First-principles data

Pt₃S₂Se₆Sn (P2/m); PBE+D3(BJ); cell volume per atom: 21 Å³ per atom
LaNbO₈TaY (P2); MACE-MPA-0 (machine-learned potential); cell volume per atom: 13 Å³ per atom